PdPt₂Al (P4/mmm, tetragonal)
functional: DFT (LDA)
remark: doubtful: it includes the strain energy of another functional's geometry
ΔH_f: -0.7 eV atom⁻¹

LaPtGa₃ (I4mm, tetragonal)
functional: DFT (PBEsol)
ΔH_f: -0.8 eV atom⁻¹

NpOs₂Si₂ (I4/mmm, tetragonal)
functional: DFT (LDA)
ΔH_f: -0.3 eV atom⁻¹

MgCdGe₂O₄ (Pmm2, orthorhombic)
functional: hybrid DFT (HSE06)
ΔH_f: -1.3 eV atom⁻¹

Fr₂HfF₆ (P3̄m1, trigonal)
functional: PET-MAD-S 1.6 (machine-learned potential)
ΔH_f: -3.7 eV atom⁻¹

Mg2Cd2ZnSe5 (Cm)
functional: MACE-MPA-0 (machine-learned potential)
ΔH_f: -0.9 eV atom⁻¹

Au₂GeSe₃ (Cm, monoclinic)
functional: DFT (r2SCAN)
ΔH_f: 0.0 eV atom⁻¹

YCu₄Ga (Cmmm, orthorhombic)
functional: DFT (r2SCAN)
ΔH_f: -0.3 eV atom⁻¹